First-principles data

crystal & symmetry & functional & result \\
\hline
triclinic Li$_6$AsS$_5$At & P1 & r²SCAN shifted to the HSE06 gap + spin-orbit coupling & index of refraction at 27° to the b-axis for a wavelength of 589 nm 2.14; principal refractive index at 589 nm (axis inclined 13° to c) 2.15; index of refraction at 29° to the a-axis for a wavelength of 589 nm 2.16 \\
orthorhombic Rb$_4$Au$_2$AsP & Amm2 & r²SCAN+rVV10 shifted to the HSE06 gap & refractive index for 589 nm light polarised parallel to the a-axis 3.38; n$_b$(589 nm) 2.59; refractive index at 589 nm for light polarized along c 3.37 \\
monoclinic PbIn$_2$I$_2$Cl$_2$ & C2/m & r²SCAN+rVV10 shifted to the HSE06 gap & n$_b$(589 nm) 2.58; principal refractive index at 589 nm (axis inclined 6° to c) 2.62; n(589 nm) nearly ⊥ bc 3.24 \\
monoclinic NaLi$_2$ScBr$_6$ (sodium lithium scandium bromide) & C2 & r²SCAN+rVV10 shifted to the HSE06 gap & refractive index at 589 nm normal to the ab plane 1.85; refractive index for 589 nm light polarised parallel to the a-axis 1.88; n$_b$(589 nm) 1.88 \\
orthorhombic Na$_2$VBr$_4$ (sodium vanadium bromide) & Cmmm & r²SCAN+U+rVV10 shifted to the HSE06 gap & refractive index for 589 nm light polarised parallel to the a-axis 1.76; n$_b$(589 nm) 1.77; refractive index at 589 nm for light polarized along c 1.79 \\
rhombohedral Cd$_3$GeBr$_8$ & R$\bar{3}$m & r²SCAN+rVV10 shifted to the HSE06 gap & n$_o$(589 nm) 2.20; refractive index at 589 nm for light polarized along c 2.15 \\
monoclinic LiOsCl$_6$ (lithium osmium chloride) & C2/m & r²SCAN+rVV10 shifted to the HSE06 gap & index of refraction at 57° to the a-axis for a wavelength of 589 nm 2.63; index of refraction at 27° to the b-axis for a wavelength of 589 nm 2.82; index of refraction at 35° to the a-axis for a wavelength of 589 nm 3.21 \\
tetragonal Nd$_{10}$S$_{19}$ (neodymium sulfide) & P4$_2$/n & r²SCAN shifted to the HSE06 gap & n$_o$(589 nm) 3.15; refractive index at 589 nm for light polarized along c 2.84 \\
trigonal BaCaNiF$_6$ (barium calcium nickel fluoride) & P$\bar{3}$1c & r²SCAN+U shifted to the HSE06 gap & n$_o$(589 nm) 1.47; refractive index at 589 nm for light polarized along c 1.46 \\
orthorhombic CsLi$_3$Y$_2$S$_5$ (cesium lithium yttrium sulfide) & Cmcm & r²SCAN shifted to the HSE06 gap & refractive index for 589 nm light polarised parallel to the a-axis 2.23; n$_b$(589 nm) 2.17; refractive index at 589 nm for light polarized along c 2.26 \\
monoclinic Ca$_3$DyAs$_3$ (calcium dysprosium arsenide) & Cc & r²SCAN+rVV10 shifted to the HSE06 gap & principal refractive index at 589 nm (axis inclined 7° to c) 3.96; n(589 nm) nearly ⊥ bc 4.09; n$_b$(589 nm) 4.30 \\
monoclinic SrAl$_2$H$_8$ (strontium aluminum hydride) & C2/m & r²SCAN shifted to the HSE06 gap & n(589 nm) nearly ⊥ ab 1.82; index of refraction at 8° to the a-axis for a wavelength of 589 nm 1.84; n$_b$(589 nm) 1.85 \\
monoclinic CsCeSnSe$_3$ (cesium cerium tin selenide) & P2$_1$/m & r²SCAN+rVV10 shifted to the HSE06 gap & principal refractive index at 589 nm (axis inclined 9° to c) 2.32; n(589 nm) nearly ⊥ bc 2.56; n$_b$(589 nm) 2.85 \\
tetragonal Li$_2$TlBr$_3$ (lithium thallium bromide) & P$\bar{4}$m2 & r²SCAN shifted to the HSE06 gap + spin-orbit coupling & n$_o$(589 nm) 2.02; refractive index at 589 nm for light polarized along c 2.00 \\
monoclinic Li$_3$LaCe$_2$S$_6$ (lithium lanthanum cerium sulfide) & C2/m & r²SCAN shifted to the HSE06 gap & refractive index at 589 nm normal to the ab plane 2.16; refractive index for 589 nm light polarised parallel to the a-axis 2.28; n$_b$(589 nm) 2.28 \\
SrHgPaCl6 & P-31c & r²SCAN+rVV10 shifted to the HSE06 gap & n$_o$(589 nm) 1.72; refractive index at 589 nm for light polarized along c 1.71 \\